DFT results

DFT (r2SCAN) run on LaNi4Si (Cmmm) finished: enthalpy of formation = -0.50 eV per atom
r2SCAN+rVV10 run on RbAg2NbSe4 (Ama2) finished: enthalpy of formation = -0.76 eV per atom
DFT (r2SCAN) run on calcium platinum silicide (Ca3Pt4Si2) (C2/m, #12) finished: enthalpy of formation = -1.02 eV per atom
DFT (r2SCAN) run on Ba2GaAl4Ge3 (P-4m2) finished: enthalpy of formation = -0.38 eV per atom